Calculated properties

Formula & Space group & System & Method & DOS within ~0.4 eV of E$_{F}$ [states/eV per atom] & E(ε) − E(0) [meV atom⁻¹] & Uniaxial stress (+ tensile, − compressive) [GPa] \\
\hline
Ta$_{3}$AlC$_{2}$ & No. 194 & +0.5% strain applied along the [1$\bar{1}$00] axis & DFT-r2SCAN & 0.175 & 0.423 & 2.029 \\